Computed values

formula & space group & theory & result \\
\hline
monoclinic Pb$_2$GaSe$_2$O$_6$BrF$_2$ & P2$_1$, monoclinic & r²SCAN & Br quadrupolar coupling magnitude 18.9 MHz; highest NQR transition frequency for Br 10.8 MHz \\
Rb2RuTa3O12 & R-3m & r²SCAN & Ru quadrupolar coupling magnitude 189 MHz; highest NQR transition frequency for Ru 56.8 MHz; V$_{zz}$ at the Ta nucleus 20.1 ×10²¹ V/m²; electric field gradient asymmetry η at the tantalum nucleus 0.11; Ta quadrupolar coupling magnitude 1538 MHz; highest NQR transition frequency for Ta 329 MHz \\
tetragonal InMgSr & P4/nmm, tetragonal & r²SCAN & Mg quadrupolar coupling magnitude 0.294 MHz; highest NQR transition frequency for Mg 0.088 MHz; V$_{zz}$ at the In nucleus 1.22 ×10²¹ V/m²; electric field gradient asymmetry η at the indium nucleus 0.00; In quadrupolar coupling magnitude 22.7 MHz; highest NQR transition frequency for In 3.79 MHz \\
NbAs & P-6m2 & r²SCAN & As quadrupolar coupling magnitude 12.6 MHz; highest NQR transition frequency for As 6.28 MHz \\
Rb2MnBr4 & I4/mmm & r2SCAN+U+rVV10 & Mn quadrupolar coupling magnitude 10.2 MHz; highest NQR transition frequency for Mn 3.07 MHz \\
C4H2BrIN2 & Pnma & r2SCAN+rVV10 & Br quadrupolar coupling magnitude 579 MHz; highest NQR transition frequency for Br 290 MHz \\
hexagonal PdLa$_6$Ge$_2$ & P$\bar{6}$2m, hexagonal & r²SCAN & Ge quadrupolar coupling magnitude 3.08 MHz; highest NQR transition frequency for Ge 0.513 MHz \\
ScAu2Sb & P4/mmm & r²SCAN & Sb quadrupolar coupling magnitude 591 MHz; highest NQR transition frequency for Sb 177 MHz \\